Calculated properties

At the DFT (r2SCAN) level, the (110) surface of Nb2Cr2CN [P4mm] (4.3 Å film) shows a surface energy of 2.10 J/m². At the DFT (PBEsol) level, the (11-20) surface of alpha-LiGaO2 [R-3m] (4.4 Å film) shows a surface energy of 1.72 J/m². At the DFT (PBEsol) level, the orthorhombic dicalcium cuprate (001) surface [Immm, #71] (12.0 Å film) shows a surface energy of 0.86 J/m². At the SevenNet-l3i5+D3(BJ) (machine-learned potential) level, the tetragonal ORbTl (100) surface [P4/nmm, #129] (7.6 Å film) shows a surface energy of 0.22 J/m². At the SevenNet-l3i5 (machine-learned potential) level, the rhombohedral Cd5SeTe4 (010) surface [R3m, #160] (4.5 Å film) shows a surface energy of 0.15 J/m². At the DFT (PBE) level, the orthorhombic HfO5Y2 (001) surface [Cmcm, #63] (16.3 Å film) shows a surface energy of 1.24 J/m². According to DFT (r2SCAN), the WC-type niobium mononitride (11-20) surface (4.4 Å film) (remark: doubtful: it includes the strain energy of another functional's geometry) has a surface energy of 3.22 J/m². According to SCC-DFTB (tight binding), the cubic elemental silver (001) surface [Fm-3m, #225] (6.1 Å film) has a surface energy of 1.26 J/m². In experiments on Ag (Fm-3m), the mean surface energy is 1.14 J/m².